First-principles data

## Sc2AuTl (P4/mmm)
HSE06 results
remark: without LO-TO splitting
highest optical phonon frequency at Γ: 221 1/cm

## C3H5N3O8 (Cmc2_1), at 8 GPa
r2SCAN+D3(BJ) results
remark: without LO-TO splitting
highest optical phonon frequency at Γ: 3283 1/cm

## NaKIn2O2 (Cm)
MACE-MPA-0 (machine-learned potential) results
remark: without LO-TO splitting
highest optical phonon frequency at Γ: 343 1/cm

## C10H8Br2Cl2N2Pd (P-1), at 2 GPa
PET-MAD-S 1.6+D3(BJ) (machine-learned potential) results
remark: without LO-TO splitting
highest optical phonon frequency at Γ: 3245 1/cm

## B8N3As4Sb (P3m1)
MACE-MPA-0 (machine-learned potential) results
remark: without LO-TO splitting
highest optical phonon frequency at Γ: 941 1/cm

## Ca4SbS2Cl (I4/mmm)
PET-OMAD-S (machine-learned potential) results
remark: without LO-TO splitting
highest optical phonon frequency at Γ: 257 1/cm

## HfMoSiC3 (P3m1)
PET-OMat-S (machine-learned potential) results
remark: without LO-TO splitting
highest optical phonon frequency at Γ: 785 1/cm

## BaCoSn3 (I4mm)
SevenNet-l3i5 (machine-learned potential) results
remark: without LO-TO splitting
highest optical phonon frequency at Γ: 180 1/cm

## UPd4Sn (F-43m)
MACE-MPA-0 (machine-learned potential) results
remark: without LO-TO splitting
highest optical phonon frequency at Γ: 259 1/cm

## PbAgTeF (P4/nmm)
SevenNet-l3i5 (machine-learned potential) results
remark: without LO-TO splitting
highest optical phonon frequency at Γ: 195 1/cm

## Rh4NiAgAl6 (C2/m)
MACE-MPA-0 (machine-learned potential) results
remark: without LO-TO splitting
highest optical phonon frequency at Γ: 345 1/cm

## BaNdV2O5 (P4/mmm)
MACE-MPA-0 (machine-learned potential) results
remark: without LO-TO splitting
highest optical phonon frequency at Γ: 417 1/cm

## Pd6AuAl2 (Fmmm)
MACE-MPA-0 (machine-learned potential) results
remark: without LO-TO splitting
highest optical phonon frequency at Γ: 238 1/cm

## PdAuCu3 (C2/c)
EAM (force field) results
remark: without LO-TO splitting
highest optical phonon frequency at Γ: 221 1/cm

## La2RhGa4Ge2 (I4/mmm)
MACE-MPA-0 (machine-learned potential) results
remark: without LO-TO splitting
highest optical phonon frequency at Γ: 218 1/cm

## NbW2MoS8 (P3m1)
rVV10 results
remark: without LO-TO splitting
highest optical phonon frequency at Γ: 433 1/cm

## Sc4TiCd5 (P4/mmm)
MACE-MPA-0 (machine-learned potential) results
remark: without LO-TO splitting
highest optical phonon frequency at Γ: 173 1/cm

## NiAu8In5 (Amm2)
MACE-MPA-0 (machine-learned potential) results
remark: doubtful: it relaxed to a cell whose proportions differ from the given one's by over 8%; without LO-TO splitting
highest optical phonon frequency at Γ: 152 1/cm

## FeCoCd (P6_3/mmc)
PET-OMat-S (machine-learned potential) results
remark: without LO-TO splitting
highest optical phonon frequency at Γ: 242 1/cm

## IrRhNi4Al6 (I4mm)
PET-OMat-S (machine-learned potential) results
remark: without LO-TO splitting
highest optical phonon frequency at Γ: 366 1/cm

## HfVMoGa4 (I-4m2)
PET-OMAD-S (machine-learned potential) results
remark: without LO-TO splitting
highest optical phonon frequency at Γ: 292 1/cm

## CdGeTeO6 (P312)
PBEsol results
remark: without LO-TO splitting
highest optical phonon frequency at Γ: 688 1/cm

## Sc3Ag2Cu (P-3m1)
MACE-MPA-0 (machine-learned potential) results
remark: without LO-TO splitting
highest optical phonon frequency at Γ: 184 1/cm

## PtAg3 (I4/mmm)
PBEsol results
remark: without LO-TO splitting
highest optical phonon frequency at Γ: 190 1/cm

## TiCo2Al5 (I4/mmm)
PBEsol results
remark: without LO-TO splitting
highest optical phonon frequency at Γ: 391 1/cm

## TaW3Si8 (C2/m)
PET-OMAD-S (machine-learned potential) results
remark: without LO-TO splitting
highest optical phonon frequency at Γ: 408 1/cm

## PdCu15 (P-6m2)
EAM (force field) results
remark: without LO-TO splitting
highest optical phonon frequency at Γ: 272 1/cm

## SrCaTiO4 (Cmcm)
MACE-MPA-0 (machine-learned potential) results
remark: without LO-TO splitting
highest optical phonon frequency at Γ: 820 1/cm

## C18H14O2S2 (P-1), at 4 GPa
rVV10 results
remark: without LO-TO splitting
highest optical phonon frequency at Γ: 3160 1/cm

## Mn4SSe3 (Amm2)
PET-OMat-S (machine-learned potential) results
remark: not the ground state; without LO-TO splitting
highest optical phonon frequency at Γ: 264 1/cm

## PtPdZnGa (P4mm)
PET-OMAD-S (machine-learned potential) results
remark: without LO-TO splitting
highest optical phonon frequency at Γ: 205 1/cm

## Sc6Al2O (Fm-3m)
PBEsol results
remark: without LO-TO splitting
highest optical phonon frequency at Γ: 458 1/cm